DFT results

* Si3Ge (P-4m2) with Al on 4.17% of the Si sites (1.5×10²¹ cm⁻³), ordered alloy, periodic array of neutral dopants, site beside 2 Si and 2 Ge, at the undoped r2SCAN lattice, a competing form, moved to the site beside 4 Si, site symmetry -42m: r²SCAN (remark: not checked against measurements) energy relative to the preferred form with site symmetry mm2 0.18 eV, mean nearest-neighbor distance of Al 2.422 Å, displacement of Al from the lattice site 0.00 Å
* Si3Ge (P-4m2) with Ga on 4.17% of the Si sites (1.5×10²¹ cm⁻³), ordered alloy, periodic array of neutral dopants, site beside 2 Si and 2 Ge, at the undoped r2SCAN lattice, a competing form, moved to the site beside 4 Si, site symmetry -42m: r²SCAN (remark: not checked against measurements) energy relative to the preferred form with site symmetry mm2 0.11 eV, mean nearest-neighbor distance of Ga 2.387 Å, displacement of Ga from the lattice site 0.00 Å
* Si3Ge (P-4m2) with In on 1.04% of the Si sites (3.8×10²⁰ cm⁻³), ordered alloy, periodic array of neutral dopants, site beside 2 Si and 2 Ge, at the undoped r2SCAN lattice, a competing form, moved to the site beside 4 Si, site symmetry -42m: r²SCAN (remark: not checked against measurements) energy relative to the preferred form with site symmetry mm2 0.18 eV, mean nearest-neighbor distance of In 2.516 Å, displacement of In from the lattice site 0.00 Å
* W-site-doped 2H-WSe₂ (P63/mmc) with an atomic ratio Re/(W + Re) of 4.17% (6.7×10²⁰ cm⁻³), bulk layered crystal, periodic array of neutral dopants, at the undoped r2SCAN+rVV10 lattice, a competing form, site symmetry -6m2: r2SCAN+rVV10 (remark: not checked against measurements) energy relative to the preferred form with site symmetry mm2 0.03 eV, mean nearest-neighbor distance of Re 2.517 Å, displacement of Re from the lattice site 0.00 Å